DFT results

gaseous Te(OH)2⁺, doublet, cation of: dihydroxotellurium
functional: ωB97X-D3(BJ)
shortest Te-O distance (center to ligand): 1.864 Å
longest Te-O distance (center to ligand): 1.881 Å
O-Te-O angle: 94 degrees

4H-SiC (P63mc), B on C's site next to interstitial O, 4H polytype, charge 0, spin 1/2, on the hexagonal site of C, about Cs symmetry, nucleus: C with 4 Si at 1.86 to 1.90 Å, 3.0 Å from the atom with the most spin, mean of 2 alike
functional: PBEsol on HSE06 geometries
remark: this charge is never the stable one
isotropic ¹³C hyperfine coupling a: 16.3 MHz
axial ¹³C hyperfine coupling b (A∥ = a + 2b): 3.66 MHz
net spin on the atom (in its Voronoi cell): 0.036 electrons

monoclinic WP₂, r2SCAN structure, axes b < c < a
functional: PBEsol + Boltzmann transport with a constant mean free path
remark: the same calculation in r2SCAN missed its lab check; a component's sign depends on the scattering that is assumed; so anisotropic that a polycrystal's value can lie far from the mean
ordinary weak-field Hall coefficient at 295 K (negative if electron-like) (averaged over directions): -2.73 ×10⁻¹⁰ m³/C

CH₃NH₂/RuSi(110) (CsCl-type, Ru/Si-terminated)
functional: optB88-vdW//rev-vdW-DF2
remark: the same calculation in rev-vdW-DF2 missed its lab check on binding energies
harmonic free energy of adsorption at 10 Pa (200 °C): 0.12 eV
harmonic free energy of adsorption at 10 Pa (300 °C): 0.37 eV
harmonic free energy of adsorption at 10 Pa (400 °C): 0.61 eV

atomic hydrogen on the cobalt/silicon-terminated (100) face of CoSi precovered with silicon at 12.8 atoms/nm², 1.17 nm² cell
functional: rev-vdW-DF2
remark: the surface itself rearranges
shortest bond from adsorbate H to surface Si: 1.51 Å

the reaction chain-C6* → CCCCC* + C* on Rh(111), chain-C6: a chain of bare carbon atoms
functional: harmonic transition-state theory on RPBE//rev-vdW-DF2
log10 of the forward rate constant in s⁻¹ (200 °C): -1.2
log10 of the forward rate constant in s⁻¹ (300 °C): 1.1
log10 of the forward rate constant in s⁻¹ (400 °C): 2.8
log10 of the backward rate constant in s⁻¹ (300 °C, per site at unit coverages): 0.8

nitrided SiO2 on Si0.75Ge0.25(110) strained to Si, Si atom (bonded to 4 O at 1.59 to 1.62 Å; 6.0 Å into the amorphous SiO2 from the interface) in a stack
functional: hybrid DFT (HSE06)
remark: one small model of the interface
intrinsic-atomic-orbital (IAO) charge of Si (ground state): 1.85 e

C (Fd3̄m), pair made of a vacancy and H at an interstitial site, charge 0, spin 3/2, about C3v symmetry, nucleus: C with 1 H at 1.12 Å and 3 C at 1.52 Å, 2.73 Å from the atom with the most spin
functional: hybrid DFT (HSE06)
remark: a state with opposed spins is lower; not HSE06's ground state
principal ¹³C hyperfine value (smallest in size): 24.0 MHz
principal ¹³C hyperfine value (middle in size): 24.0 MHz
principal ¹³C hyperfine value (largest in size): 43.6 MHz
core-polarization part of the isotropic ¹³C hyperfine coupling: -6.53 MHz

gas-phase reaction GaCl(OiPr)2 → Ga(OiPr)2 + Cl
functional: a collision-limit estimate on r²SCAN-D4//PBE0-D3(BJ)
remark: not checked against measurements
log10 of an upper bound on the high-pressure rate constant in s⁻¹ (200 °C): -28.9
log10 of an upper bound on the high-pressure rate constant in s⁻¹ (300 °C): -21.0
log10 of an upper bound on the high-pressure rate constant in s⁻¹ (400 °C): -15.4

single gas-phase pair of neutral Na and Zn atoms, lowest electronic state found, relative to the separate atoms
functional: scalar-relativistic PBE0
remark: not checked against measurements
interaction energy (1.6 Å apart): 5.931 eV
interaction energy (1.8 Å apart): 3.277 eV
interaction energy (2 Å apart): 1.774 eV
interaction energy (2.2 Å apart): 0.901 eV
interaction energy (2.4 Å apart): 0.399 eV
interaction energy (2.6 Å apart): 0.122 eV

GaN (P63mc) with Cd on 6.25% of the Ga sites (2.7×10²¹ cm⁻³), periodic array of neutral dopants, at the undoped r2SCAN lattice, no spin-orbit coupling
functional: HSE06 on r²SCAN geometries
remark: not checked against measurements
calculated band gap of the undoped host: 3.199 eV

bixbyite In₂O₃ (Ia3̄), substitutional N impurity at the O site, charge -1, C1 symmetry
functional: PBEsol at r²SCAN's lattice
mean distance from N to 4 In neighbours (for the defect's N): 2.132 Å

coincidence interface of Si-terminated CoSi2(111) with Si-terminated 3C-SiC(111), matched at 9:13 surface cells, rotated by 13.9°, SiC strained by 1.5% and 1.5%
functional: DFT (r2SCAN)
remark: this method missed its lab check; an idealized interface; its electronic or magnetic state is unsure
work of adhesion: 2.98 J/m²

cod adsorbed on Ir(111), cod: 1,5-cyclooctadiene
functional: rev-vdW-DF2
remark: this method missed its lab check on binding energies
harmonic free energy of adsorption at 10 Pa (200 °C): -0.64 eV
harmonic free energy of adsorption at 10 Pa (300 °C): -0.33 eV
harmonic free energy of adsorption at 10 Pa (400 °C): -0.03 eV

GaAs, P at an interstitial site, charge +1, no free-carrier scattering, 1e20 defects/cm³
functional: PBEsol (partly with r²SCAN force constants) + T-matrix and Boltzmann transport
remark: the same calculation in r2SCAN missed its lab check on dopants that give free carriers; the defect's scattering is probably a little low; from a small supercell, whose images affect the defect strongly
lattice thermal conductivity at 300 K (with only the defect's force-constant change, as if it had no mass): 14.0 W/(m K)

bare WC(0001), ending in W, recoil ejection of C from the surface, kick along the outward normal to the C atom, which has 6 C-W bonds to the surface and lies 1.35 Å below the highest atom, 0.88 nm² cell at 0 K, one trajectory after a recoil of 12.58 eV
functional: r²SCAN molecular dynamics
gain in potential energy (at 33.83 fs): 7.65 eV
gain in potential energy (at 40.21 fs): 9.00 eV
gain in potential energy (at 49.88 fs): 10.19 eV
gain in potential energy (at 62.4 fs): 11.02 eV
gain in potential energy (at 74.99 fs): 11.42 eV

Si₀.₅Ge₀.₅(100) surface with OH on the Si atom and H on the Ge atom of every dimer, on alternating sides of the dimer row, etch step (*Ge)(*GeH)(*Si)Si(OH) + H2O(g) → (*Ge)(*Si)Si(OH)2 + *GeH2 (H2O breaking the Si-Ge dimer bond), at the Si that starts bonded to O at 1.66, Si at 2.36, Ge at 2.40 and Ge at 2.46 Å, whose 2.46 Å bond breaks, 1.22 nm² cell
functional: HSE06-D3(BJ)//r²SCAN+rVV10
remark: r2SCAN+rVV10 missed its lab check on barriers; one random arrangement of the alloy
activation barrier (from the adsorbed state): 1.40 eV
transition-state energy (relative to the separated reactants): 0.78 eV
reverse barrier: 1.68 eV

zb-GaN:Zn,Zr with Zn on 8.33% and Zr on 8.33% of cation sites, stress-free, one quasi-random Ga40Zn4Zr4N48 cell
functional: HSE06 on r²SCAN+rVV10 geometries
remark: not checked against measurements
energy relative to the wurtzite phase: 15.9 meV per formula unit

HfF₄(100) slab, reaction Hf(C2H5)3* + F* → Hf vacancy + HfF(C2H5)3(g) at a top Hf atom (originally bonded to 6 F), 1.52 nm² cell
functional: r²SCAN+rVV10
remark: not checked against measurements
desorption energy of the etch product: 3.00 eV

gas-phase dissociative ionization e⁻ + IrCp(CO)(NH3) → IrCp(CO)⁺ + NH3 + 2 e⁻
functional: r²SCAN-D4//ωB97X-D3(BJ)
remark: not checked against measurements
thermochemical threshold energy at 0 K: 8.51 eV

B20 PtAl (P213), (001) top surface, current along [100], single crystal with fully diffuse surfaces
functional: r²SCAN + a Boltzmann size-effect model
remark: not checked against measurements; its bulk resistivity comes from a calculation that missed its lab check; leaves out conduction by topological surface states
square-wire resistivity at 295 K (5 nm wide): 97.6 μΩ cm
square-wire resistivity at 295 K (10 nm wide): 62.1 μΩ cm
square-wire resistivity at 295 K (20 nm wide): 42.8 μΩ cm

a-SiOCN containing 11 at.% H (Si₄₀O₄₀N₁₈C₁₀H₁₄ cell), reaction Si-O + HF → Si-F + H-O of one molecule with one Si-O bond, at one 1.66 Å bond picked as typical, with the attacked Si bonded to 2 O, 1 N and 1 C, and the leaving O to 2 Si at an angle of 120° to the bond
functional: rev-vdW-DF2 on r²SCAN+rVV10 geometries
remark: the same calculation in r2SCAN+rVV10 missed its lab check on reaction energies; the glass is a bond-switching model; the attacked bond doesn't fully break
reaction energy (from the free gas and the empty glass, negative if favourable): 0.45 eV

Si (Fd-3m), under a constant hydrostatic pressure of 8 GPa, in shear on (111) along [11-2], other stresses relaxed, stress and strain counted from the hydrostatic state
functional: DFT (r2SCAN)
distance between the Si-Si neighbours that the load stretches most (at 0% shear strain): 2.301 Å
distance between the Si-Si neighbours that the load stretches most (at 1.4% shear strain): 2.303 Å
distance between the Si-Si neighbours that the load stretches most (at 3.5% shear strain): 2.307 Å
distance between the Si-Si neighbours that the load stretches most (at 7% shear strain): 2.314 Å
distance between the Si-Si neighbours that the load stretches most (at 10.5% shear strain): 2.319 Å
distance between the Si-Si neighbours that the load stretches most (at 14% shear strain): 2.323 Å

the aqueous cleavage of the Si-O bond of Si(OH)2-O in the ring Si(OH)2O(Si(OH)2O)2 (a cluster model of strained SiO2) by H3PO4, 3 further explicit waters, etchant at 1 mol/L, associative path
functional: r²SCAN-D4/SMD//B3LYP-D4
remark: this method missed its lab check; the change with temperature is unreliable
log10 of the Eyring rate per bond in s⁻¹ (80 °C, 1 mol/L of etchant): 1.4
log10 of the Eyring rate per bond in s⁻¹ (160 °C, 1 mol/L of etchant): 1.2

SiH₃-SnH₃ + H₂O₂ reaction in water (Si–Sn bond oxidation, cluster model of SiGeSn), 3 further explicit waters, etchant at 1 mol/L, multistep oxidation
functional: ωB97M-V/SMD//B3LYP-D4
remark: this method missed its lab check
electronic energy of the reactant complex relative to the separated reactants: -18.3 kJ/mol
electronic energy of the first transition state relative to the separated reactants (Si-O forms, Si-Sn breaks and H transfer): 58.2 kJ/mol
electronic energy of the intermediate relative to the separated reactants (with the bond broken and a new group on the center): 32.9 kJ/mol
electronic energy of the second transition state relative to the separated reactants (Sn-O forms, O-O breaks and 2 H transfers): 80.7 kJ/mol
electronic energy of the product complex relative to the separated reactants: -458.8 kJ/mol

N at the Σ5 (001) twist grain boundary in bcc Mo, one solute atom per 0.99 nm²
functional: DFT (r2SCAN)
remark: not checked against measurements
free-surface segregation energy from an interstitial site in bulk Mo (negative if bound) (solute at its most stable site on either fracture surface): -2.99 eV

the gas-phase dissociation Al(tBu)Cl2⁺ → AlCl2⁺ + tBu
functional: ωB97M-V//ωB97X-D3(BJ)
remark: not checked against measurements
dissociation energy at 0 K: 2.16 eV

aqueous [SnF3(OH)3]²⁻, octahedral, singlet
functional: B3LYP-D4/C-PCM with no outer waters
shortest bond length from Sn to F: 2.049 Å
longest bond length from Sn to F: 2.057 Å
shortest bond length from Sn to hydroxide: 2.048 Å
longest bond length from Sn to hydroxide: 2.057 Å

gaseous TaF5(OH2), name: aquapentafluorotantalum
functional: binary-encounter-Bethe (BEB) theory on Hartree-Fock orbitals with an ωB97M-V threshold
remark: not checked against measurements; its ionization threshold is unsure; Hartree-Fock's electronic state may differ from DFT's
electron-impact ionization rate coefficient (Maxwellian electrons, kT = 2 eV): 1.5e-17 m³/s
electron-impact ionization rate coefficient (Maxwellian electrons, kT = 3 eV): 2.9e-16 m³/s
electron-impact ionization rate coefficient (Maxwellian electrons, kT = 5 eV): 3.9e-15 m³/s
electron-impact ionization rate coefficient (Maxwellian electrons, kT = 10 eV): 3.6e-14 m³/s

CrB-type MoB, r2SCAN structure, axes c < a < b
functional: hybrid DFT (HSE06)
ballistic conductance per area (across the (111) plane): 1.02 ×10¹⁵ S/m²

HfCp2Me2 adsorbed on β-Si3N4(0001) with 6.0 F and 6.0 NH per nm², coverage 0.67 per nm², intact
functional: r²SCAN+rVV10
remark: at best metastable, as a reacted form is lower in r2SCAN+rVV10
shortest nonbonded distance from adsorbate H to surface F: 2.39 Å
largest change in Hf-C bond length on adsorption: 0.031 Å

a free-standing (001) film of 6 cation layers cut from tetragonal (P42/nmc) Hf0.5Zr0.5O2, indexed on a 3.6 × 3.6 × 5.2 Å cell, Hf and Zr in alternate planes, with 2 HCl taken up on each face per 26 Å² cell
functional: r²SCAN+rVV10
remark: not checked against measurements
surface stress along the cell's 5.06 Å edge (positive if tensile): -4.26 N/m
surface stress perpendicular to the cell's 5.06 Å edge (positive if tensile): -4.20 N/m
magnitude of the shear surface stress along the cell's 5.06 Å edge: 0.30 N/m